Compound & Space group & Theory & Result \\
\hline
NH4B3O5 & C2/c & DFT (r2SCAN) & average Bader volume of N 14.7 Å³; average Bader volume of H 2.5 Å³; average Bader volume of B 1.3 Å³; average Bader volume of O 13.7 Å³ \\
tetragonal Al4RhBaSi2 & P4/mmm & DFT (r2SCAN) & ρλ product along the least favorable axis 34.0 ×10⁻¹⁶ Ω m² \\